pair of cubic L1_2 Al3Sc(111) leads joined through 11.5 × 10¹⁴ atoms cm⁻² of nitrogen, bottom-to-top order, close-packed directions parallel, both leads aligned
functional: DFT (PBEsol)
remark: the same calculation in r2SCAN missed its lab check; an idealized interface; the parted faces rebuild
work of separation along the weakest cleavage plane: 2.57 J m⁻²

the Σ93 (825)[11-2] symmetric tilt grain boundary in fcc Al
functional: RPBE
remark: not checked against measurements
work of separation of the interface: 1.36 J m⁻²

Σ33 (225)[1-10] STGB in FCC Ir
functional: RPBE
remark: not checked against measurements
work of separation of the interface: 4.04 J m⁻²

two MnP-type NiSi(010) electrodes joined by 7 F atoms per nm², stacking from bottom to top, close-packed rows parallel
functional: DFT (PBEsol)
remark: the same calculation in r2SCAN missed its lab check; an idealized interface; a lower structure may exist
work of separation along the weakest cleavage plane: 1.29 J m⁻²

D513 Ni2Al3(11-20) / 7.4 Cl atoms per nm² / D513 Ni2Al3(11-20) junction, stacking from bottom to top, close-packed rows parallel
functional: DFT (r2SCAN)
remark: this method missed its lab check; an idealized interface; a lower structure may exist
work of separation along the weakest cleavage plane: 0.84 J m⁻²

fcc Cu(111)/hcp Ru(0001) interface with 6.8 C atoms/nm², listed bottom to top, common cell with 13:12 surface unit cells, peak strain 1.4%, successive crystals' close-packed directions rotated 16°
functional: DFT (PBEsol)
remark: the same calculation in r2SCAN missed its lab check; an idealized interface
work of separation along the weakest cleavage plane: 3.12 J m⁻²

the Σ85 (920)[001] symmetric tilt grain boundary in fcc Cu
functional: RPBE
remark: not checked against measurements
work of separation of the interface: 1.92 J m⁻²

the (11-26)[1-100] symmetric tilt grain boundary in hcp Zr
functional: DFT (r2SCAN)
remark: not checked against measurements; r2SCAN puts another bulk phase lower; a lower structure may exist; the work of separation may be too high; may not be converged; may depend on the cell's size
work of separation of the interface: 3.25 J m⁻²